First-principles data

elementary step cyclo[C(CH2)CCCCHCH]* + O* -> cyclo[C(CH)CCCCHCH]* + OH* on the Ru(10-15) surface
functional: optB88-vdW//rev-vdW-DF2
remark: not checked against measurements
reaction energy (each species adsorbed separately): 0.54 eV

a free-standing (-111) film of 5 cation layers cut from monoclinic (P21/c) HfO2, with 2 H2O taken up on each face per 44 Å² cell
functional: r2SCAN+rVV10
remark: not checked against measurements
surface stress along the cell's 6.69 Å edge (positive if tensile): 1.94 N/m
surface stress perpendicular to the cell's 6.69 Å edge (positive if tensile): 2.28 N/m
magnitude of the shear surface stress along the cell's 6.69 Å edge: 0.70 N/m